DFT results

formula	symmetry	system	theory	electron affinity (EA) [eV]
PoSn(110) surface	F-43m, #216	10.2-Å-thick slab	PBEsol	4.26
K5P2Rb(11-20) surface	P3m1, #156	11.3-Å-thick slab	r²SCAN	1.99